θ-Al2O3 (C2/m), Co migration by the interstitial mechanism, path: the lowest for long-range travel along one line, charge 0
functional: r²SCAN
remark: a rival form or path lies close; the supercell may bias an open shell's anisotropy; not checked against measurements
minimum eigenvalue of ΔPij = Pij(saddle) − ⟨Pij(ground state)⟩, averaged over orientations, P being the elastic dipole tensor (positive for expansion): -4.1 eV
ΔP2 (ΔP1 ≤ ΔP2 ≤ ΔP3), principal values of the saddle-point elastic dipole minus the orientation-averaged ground-state dipole, positive = expansive: -1.3 eV
largest eigenvalue of ΔPij = Pij(saddle) − ⟨Pij(ground state)⟩ averaged over orientations (positive for lattice expansion): 5.8 eV